Within PBE0-D3(BJ)//ωB97X-D3(BJ), the gas-phase dissociative ionization e⁻ + MgH(vinyl) → MgH + C2H3⁺ + 2 e⁻ (remark: not checked against measurements) is found to have a thermochemical onset at 0 K of 11.58 eV. Within B2GP-PLYP-D3(BJ)//ωB97X-D3(BJ), the gas-phase dissociative electron attachment e⁻ + ZrF3Cl → ZrF3⁻ + Cl (remark: not checked against measurements) is found to have a thermochemical onset at 0 K of 4.08 eV. the gas-phase dissociative electron attachment e⁻ + Ta(NtBu)H2 → TaH2⁻ + NtBu was studied in PBE0-D3(BJ)//ωB97X-D3(BJ) (remark: not checked against measurements; a ground state's spin is unsure), where its thermochemical onset at 0 K equals 5.44 eV. Within ωB97M-V//ωB97X-D3(BJ), the CHFCl⁺ + Cl + 2e⁻ channel in electron ionization of gaseous CHFCl2 is found to have a thermochemical onset at 0 K of 11.79 eV. the gas-phase ion-pair formation e⁻ + TiHF3 → TiHF2⁺ + F⁻ + e⁻ was studied in PBE0-D3(BJ)//ωB97X-D3(BJ) (remark: not checked against measurements), where its thermochemical onset at 0 K equals 11.58 eV. the gas-phase dissociative ionization e⁻ + MoCpCl → MoCl⁺ + Cp + 2 e⁻ was studied in ωB97M-V//ωB97X-D3(BJ) (remark: not checked against measurements), where its thermochemical onset at 0 K equals 11.83 eV. the gas-phase dissociative ionization e⁻ + YCl3(SMe2) → YCl3 + Me2S⁺ + 2 e⁻ was studied in r2SCAN-D4//ωB97X-D3(BJ) (remark: not checked against measurements), where its thermochemical onset at 0 K equals 9.66 eV. the gas-phase ion-pair dissociation e⁻ + NbOBr2 → NbBr2⁺ + O⁻ + e⁻ was studied in CCSD(T)//ωB97X-D3(BJ) (remark: not checked against measurements; some of this molecule's thresholds have a large triples correction), where its thermochemical onset at 0 K equals 14.05 eV. Within r2SCAN-D4//ωB97X-D3(BJ), free-electron attachment to vapor-phase InCl(OH2) releasing one chlorine atom and leaving In(OH2)⁻ as a loosely bound adduct of its fragments (remark: not checked against measurements) is found to have a thermochemical onset at 0 K of 4.02 eV. the gas-phase dissociative electron attachment e⁻ + SiBr(OMe)2 → SiBr(OMe) + OCH3⁻ was studied in ωB97M-V//ωB97X-D3(BJ) (remark: not checked against measurements), where its thermochemical onset at 0 K equals 1.22 eV. the fragmentation of an isolated In(SH)3 molecule into In(SH)2⁻ and SH upon electron attachment was studied in PBE0-D3(BJ)//ωB97X-D3(BJ) (remark: not checked against measurements), where its thermochemical onset at 0 K equals 0.47 eV. Within B2GP-PLYP-D3(BJ)//ωB97X-D3(BJ), the gas-phase ion-pair formation e⁻ + SnMe3(OiPr) → SnMe2(OiPr)⁺ + CH3⁻ + e⁻ (remark: not checked against measurements) is found to have a thermochemical onset at 0 K of 9.27 eV. Within PBE0-D3(BJ)//ωB97X-D3(BJ), the CF3CF2CF2CF2CF2CF2⁺ + F + 2e⁻ channel in electron ionization of gaseous C6F14 (parent molecule: perfluorohexane) is found to have a thermochemical onset at 0 K of 14.05 eV. Within ωB97M-V//ωB97X-D3(BJ), C2H3⁻ formation by dissociative electron capture in gaseous PH2(vinyl) with loss of neutral PH2 (remark: not checked against measurements) is found to have a thermochemical onset at 0 K of 2.77 eV. Within r2SCAN-D4//ωB97X-D3(BJ), the gas-phase dissociative ionization e⁻ + TiF4(AsH3) → TiF3(AsH3) + F⁺ + 2 e⁻ (remark: not checked against measurements) is found to have a thermochemical onset at 0 K of 23.46 eV. Within PBE0-D3(BJ)//ωB97X-D3(BJ), the gas-phase dissociative electron attachment e⁻ + SbH2(OEt) → SbH2 + OEt⁻ (remark: not checked against measurements) is found to have a thermochemical onset at 0 K of 1.08 eV. Within CCSD(T)//ωB97X-D3(BJ), the dissociative attachment of a free electron to CI3 (gas phase, products CI2⁻ and I) (remark: not checked against measurements) is found to have a thermochemical onset at 0 K of -0.38 eV. Within PBE0-D3(BJ)//ωB97X-D3(BJ), the gas-phase ion-pair formation e⁻ + TaCl3(OtBu) → TaCl3⁻ + OtBu⁺ (rearranged) + e⁻ (remark: not checked against measurements; a ground state's spin is unsure) is found to have a thermochemical onset at 0 K of 9.14 eV. the gas-phase ion-pair dissociation e⁻ + BH(CO) → B(CO)⁺ + H⁻ + e⁻ was studied in B2GP-PLYP-D3(BJ)//ωB97X-D3(BJ) (remark: not checked against measurements), where its thermochemical onset at 0 K equals 12.52 eV. the dissociative attachment of a free electron to HfFCl (gas phase, products HfF⁻ and Cl) was studied in ωB97M-V//ωB97X-D3(BJ) (remark: not checked against measurements), where its thermochemical onset at 0 K equals 5.03 eV. the reaction In(O)H(g) + e⁻ → InH(g) + O⁻(g) was studied in CCSD(T)//ωB97X-D3(BJ) (remark: not checked against measurements), where its thermochemical onset at 0 K equals 2.02 eV. Within B2GP-PLYP-D3(BJ)//ωB97X-D3(BJ), the gas-phase ion-pair formation e⁻ + IrMeF3 → IrMeF2⁺ + F⁻ + e⁻ (remark: not checked against measurements; a ground state's spin is unsure) is found to have a thermochemical onset at 0 K of 9.14 eV. Within r2SCAN-D4//ωB97X-D3(BJ), the dissociative (e,2e) reaction of gas-phase PtCl2(CO)2 leading to neutral PtCl(CO)2 and the Cl⁺ ion (remark: not checked against measurements) is found to have a thermochemical onset at 0 K of 16.40 eV. the gas-phase dissociative ionization e⁻ + SiMe(SiH3) → Si(SiH3) + CH3⁺ + 2 e⁻ was studied in CCSD(T)//ωB97X-D3(BJ) (remark: not checked against measurements), where its thermochemical onset at 0 K equals 12.83 eV.